Within LAK on r²SCAN geometries, a Ga atom (with a share of the trapped electrons; neighbours O at 1.87, 1.90 and 1.94 Å; nearest metal Ga at 2.38 Å; 2.24 Å from the defect) at interstitial H (charge -1; as a hydroxyl; nearest metals Ga at 2.2 Å, Ga at 2.4 Å, Zn at 2.4 Å, Zn at 2.6 Å and Zn at 2.7 Å) in amorphous Ga-Zn oxide (Ga:Zn = 1:1) (remark: such values missed their lab check; a learned potential made the glass; metals trap two of the electrons, and in HSE06 such forms are almost never as stable as charge +1; includes a lasting rearrangement of the glass) is found to have a ⁷¹Ga quadrupole coupling constant (C_Q) of -20.7 MHz and an asymmetry ηQ of the quadrupole coupling tensor of 0.43. A Ga atom (bonded to 4 O; 3.64 Å from the defect) at interstitial H (charge -1; as a hydroxyl; nearest metals Ga at 2.5 Å, Ga at 2.5 Å, Zn at 2.6 Å, Zn at 2.7 Å and Ga at 3.1 Å) in amorphous Ga-Zn mixed oxide with a molar Ga-to-Zn ratio of 2:1 was studied in r2SCAN meta-GGA (remark: such values missed their lab check; a learned potential made the glass; metals trap two of the electrons, and in HSE06 such forms are almost never as stable as charge +1; includes a lasting rearrangement of the glass), where its ⁷¹Ga quadrupole coupling constant (C_Q) equals -18.8 MHz and its asymmetry ηQ of the quadrupole coupling tensor equals 0.88. A Ga atom (bonded to 4 O; 3.50 Å from the defect) at an O vacancy holding two H (charge 0; as two H on metals; the missing O was bonded to 1 In and 2 Ga; nearest metals Ga at 1.6 Å, In at 2.2 Å, Ga at 2.5 Å, Zn at 2.9 Å and Ga at 3.6 Å) in InGaZnO4 in a low-density amorphous state at 5.53 g/cm³ was studied in HSE06 on r²SCAN geometries (remark: such values missed their lab check; a learned potential made the glass), where its ⁷¹Ga quadrupole coupling constant (C_Q) equals 12.8 MHz. A Ga atom (bonded to 4 O at 1.83 to 1.87 Å) in amorphous In-Ga-Zn-O (In:Ga:Zn = 2:3:1) (pristine structure from quench run 2) was studied in r²SCAN with semicore states (remark: such values missed their lab check; a learned potential made the glass), where its ⁷¹Ga quadrupole coupling constant (C_Q) equals 8.9 MHz. Within HSE06 on r²SCAN geometries, a Ga atom (bonded to 4 O; to 5 O without the defect; 3.72 Å from the defect) at interstitial H (charge +1; as a hydroxyl; nearest metals Zn at 2.5 Å, Zn at 2.5 Å, Zn at 2.5 Å, Ga at 3.2 Å and Ga at 3.2 Å) in amorphous In-Ga-Zn oxide (In:Ga:Zn = 1:2:1) (remark: such values missed their lab check; a learned potential made the glass) is found to have a ⁷¹Ga quadrupole coupling constant (C_Q) of 26.5 MHz. A Ga atom (bonded to 4 O at 1.83 to 1.90 Å) (the higher in coupling of 2 such) in amorphous In-Ga mixed oxide with a molar In-to-Ga ratio of 1:1 (pristine structure from quench run 3) was studied in LAK on r²SCAN geometries (remark: such values missed their lab check; a learned potential made the glass), where its ⁷¹Ga quadrupole coupling constant (C_Q) equals 17.4 MHz. Within r2SCAN meta-GGA, a Ga atom (bonded to 4 O; 3.67 Å from the defect) at interstitial H (charge -1; as a hydroxyl; nearest metals Ga at 2.4 Å, Ga at 2.4 Å, Ga at 2.8 Å, Ga at 3.0 Å and Ga at 3.3 Å) in amorphous Ga2O3 (remark: such values missed their lab check; a learned potential made the glass; metals trap two of the electrons, and in HSE06 such forms are almost never as stable as charge +1; includes a lasting rearrangement of the glass) is found to have a ⁷¹Ga quadrupole coupling constant (C_Q) of -24.0 MHz and an asymmetry ηQ of the quadrupole coupling tensor of 0.57. Within LAK on r²SCAN geometries, a Ga atom (bonded to 5 O; 2.50 Å from the defect) at an O vacancy holding two H (charge +2; as one H on metal and a hydroxyl; the missing O was bonded to 3 Ga; nearest metals Ga at 1.8 Å, Ga at 1.9 Å, Ga at 2.2 Å, Ga at 3.4 Å and Ga at 3.7 Å) in amorphous Ga-Zn mixed oxide with a molar Ga-to-Zn ratio of 5:1 (remark: such values missed their lab check; a learned potential made the glass) is found to have a ⁷¹Ga quadrupole coupling constant (C_Q) of -20.2 MHz. Within LAK on r²SCAN geometries, a Ga atom (bonded to 4 O; 3.47 Å from the defect) at an O vacancy (charge 0; the missing O was bonded to 2 In and 2 Zn; nearest metals Zn at 1.7 Å, In at 1.7 Å, In at 2.3 Å, Zn at 3.0 Å and Ga at 3.5 Å) in amorphous In-Ga-Zn-O (In:Ga:Zn = 1:1:2) (remark: such values missed their lab check; a learned potential made the glass; the structure isn't a minimum in HSE06) is found to have a ⁷¹Ga quadrupole coupling constant (C_Q) of 17.6 MHz. A Ga atom (bonded to 4 O at 1.82 to 1.90 Å) in amorphous In-Ga mixed oxide with a molar In-to-Ga ratio of 2:1 (pristine structure from quench run 2) was studied in r2SCAN meta-GGA (remark: such values missed their lab check; a learned potential made the glass), where its ⁷¹Ga quadrupole coupling constant (C_Q) equals 16.6 MHz and its asymmetry ηQ of the quadrupole coupling tensor equals 0.83. A Ga atom (bonded to 5 O; to 4 O without the defect; 3.57 Å from the defect) at interstitial H (charge -1; as a hydroxyl; nearest metals Ga at 2.4 Å, Ga at 2.7 Å, In at 2.7 Å, Ga at 2.9 Å and Ga at 3.6 Å) in amorphous In-Ga oxide (In:Ga = 1:5) was studied in HSE06 on r²SCAN geometries (remark: such values missed their lab check; a learned potential made the glass; metals trap two of the electrons, and in HSE06 such forms are almost never as stable as charge +1; includes a lasting rearrangement of the glass), where its ⁷¹Ga quadrupole coupling constant (C_Q) equals 11.4 MHz. Within HSE06 on r²SCAN geometries, a Ga atom (bonded to 4 O at 1.83 to 1.88 Å) in amorphous In-Ga-Zn-O (In:Ga:Zn = 2:2:1) (pristine structure from quench run 6) (remark: such values missed their lab check; a learned potential made the glass) is found to have a ⁷¹Ga quadrupole coupling constant (C_Q) of -13.3 MHz. Within LAK on r²SCAN geometries, a Ga atom (neighbours O at 1.77, 1.80 and 1.81 Å; nearest metal Ga at 2.83 Å; 2.32 Å from the defect) at an O vacancy (charge +2; the missing O was bonded to 2 Ga and 1 Zn; nearest metals Ga at 2.3 Å, Zn at 2.7 Å, Ga at 3.2 Å, Ga at 3.4 Å and Zn at 3.5 Å) in amorphous In-Ga-Zn-O (In:Ga:Zn = 1:3:2) (remark: such values missed their lab check; a learned potential made the glass) is found to have a ⁷¹Ga quadrupole coupling constant (C_Q) of 63.5 MHz and an asymmetry ηQ of the quadrupole coupling tensor of 0.21. A Ga atom (bonded to 4 O; 3.79 Å from the defect) at an O vacancy holding one H (charge +1; as H on metal; the missing O was bonded to 3 In and 1 Ga; nearest metals In at 2.1 Å, In at 2.4 Å, In at 2.5 Å, Ga at 3.2 Å and Ga at 3.4 Å) in amorphous In-Ga oxide (In:Ga = 3:1) was studied in r2SCAN meta-GGA (remark: such values missed their lab check; a learned potential made the glass; includes a lasting rearrangement of the glass), where its ⁷¹Ga quadrupole coupling constant (C_Q) equals -9.5 MHz and its asymmetry ηQ of the quadrupole coupling tensor equals 0.30. A Ga atom (bonded to 4 O; 3.19 Å from the defect) at interstitial H (charge -1; as a hydroxyl; nearest metals Ga at 2.4 Å, Ga at 2.5 Å, In at 2.6 Å, Ga at 2.7 Å and In at 2.9 Å) in amorphous In-Ga-Zn-O (In:Ga:Zn = 1:4:1) was studied in r2SCAN meta-GGA (remark: such values missed their lab check; a learned potential made the glass; metals trap two of the electrons, and in HSE06 such forms are almost never as stable as charge +1; includes a lasting rearrangement of the glass), where its ⁷¹Ga quadrupole coupling constant (C_Q) equals 10.1 MHz and its asymmetry ηQ of the quadrupole coupling tensor equals 0.68. A Ga atom (bonded to 5 O; 3.30 Å from the defect) at interstitial H (charge +1; as a hydroxyl; nearest metals In at 2.4 Å, In at 2.6 Å, Ga at 2.6 Å, Ga at 2.6 Å and Zn at 2.7 Å) in amorphous In-Ga-Zn-O (In:Ga:Zn = 3:2:1) was studied in HSE06 on r²SCAN geometries (remark: such values missed their lab check; a learned potential made the glass), where its ⁷¹Ga quadrupole coupling constant (C_Q) equals -13.8 MHz. A Ga atom (bonded to 4 O; 3.34 Å from the defect) at interstitial H (charge +1; as a hydroxyl; nearest metals Ga at 2.4 Å, In at 2.6 Å, In at 2.7 Å, In at 2.8 Å and In at 3.1 Å) in amorphous In-Ga-Zn-O (In:Ga:Zn = 2:1:3) was studied in r2SCAN meta-GGA (remark: such values missed their lab check; a learned potential made the glass), where its ⁷¹Ga quadrupole coupling constant (C_Q) equals -20.6 MHz and its asymmetry ηQ of the quadrupole coupling tensor equals 0.27. Within r2SCAN meta-GGA, a Ga atom (bonded to 4 O; 3.75 Å from the defect) at interstitial H (charge -1; as a hydroxyl; nearest metals In at 2.4 Å, In at 2.7 Å, In at 2.7 Å, In at 2.8 Å and In at 3.0 Å) in amorphous In-Ga mixed oxide with a molar In-to-Ga ratio of 1:2 (remark: such values missed their lab check; a learned potential made the glass; it may ionize in a larger cell; metals trap two of the electrons, and in HSE06 such forms are almost never as stable as charge +1; includes a lasting rearrangement of the glass) is found to have a ⁷¹Ga quadrupole coupling constant (C_Q) of 14.6 MHz and an asymmetry ηQ of the quadrupole coupling tensor of 0.34. Within r2SCAN meta-GGA, a Ga atom (bonded to 4 O at 1.83 to 1.85 Å) in amorphous Ga-Zn mixed oxide with a molar Ga-to-Zn ratio of 1:2 (pristine structure from quench run 1) (remark: such values missed their lab check; a learned potential made the glass) is found to have a ⁷¹Ga quadrupole coupling constant (C_Q) of -8.0 MHz and an asymmetry ηQ of the quadrupole coupling tensor of 0.67. Within LAK on r²SCAN geometries, a Ga atom (bonded to 4 O; 2.49 Å from the defect) at interstitial H (charge -1; as a hydroxyl; nearest metals Zn at 2.4 Å, Ga at 2.5 Å, Ga at 2.6 Å, In at 2.8 Å and Ga at 2.8 Å) in amorphous In-Ga-Zn-O (In:Ga:Zn = 2:1:2) (remark: such values missed their lab check; a learned potential made the glass; the structure isn't a minimum in HSE06; it may ionize in a larger cell; metals trap two of the electrons, and in HSE06 such forms are almost never as stable as charge +1; includes a lasting rearrangement of the glass) is found to have a ⁷¹Ga quadrupole coupling constant (C_Q) of -12.6 MHz. A Ga atom (bonded to 4 O; 3.69 Å from the defect) at an O vacancy holding one H (charge -1; as H on metal; the missing O was bonded to 2 In and 2 Ga; nearest metals In at 1.5 Å, Zn at 1.7 Å, In at 2.3 Å, Ga at 2.8 Å and Ga at 3.7 Å) in amorphous In-Ga-Zn-O (In:Ga:Zn = 4:2:3) was studied in LAK on r²SCAN geometries (remark: such values missed their lab check; a learned potential made the glass; metals trap two of the electrons, and in HSE06 such forms are almost never as stable as charge +1; the sign means little, as η is near 1), where its ⁷¹Ga quadrupole coupling constant (C_Q) equals -17.8 MHz. Within r2SCAN meta-GGA, a Ga atom (bonded to 4 O at 1.81 to 1.92 Å) (the higher in coupling of 2 such) in amorphous In-Ga-Zn-O (In:Ga:Zn = 1:3:6) (pristine structure from quench run 4) (remark: such values missed their lab check; a learned potential made the glass; the sign means little, as η is near 1) is found to have a ⁷¹Ga quadrupole coupling constant (C_Q) of 18.7 MHz and an asymmetry ηQ of the quadrupole coupling tensor of 0.92. A Ga atom (bonded to 5 O; 3.97 Å from the defect) at an O vacancy holding one H (charge +1; as H on metal; the missing O was bonded to 1 In and 3 Zn; nearest metals Zn at 1.8 Å, In at 2.1 Å, Zn at 2.4 Å, Zn at 2.4 Å and In at 3.6 Å) in amorphous In-Ga-Zn oxide (In:Ga:Zn = 5:1:6) was studied in r2SCAN meta-GGA (remark: such values missed their lab check; a learned potential made the glass), where its ⁷¹Ga quadrupole coupling constant (C_Q) equals -23.2 MHz and its asymmetry ηQ of the quadrupole coupling tensor equals 0.47.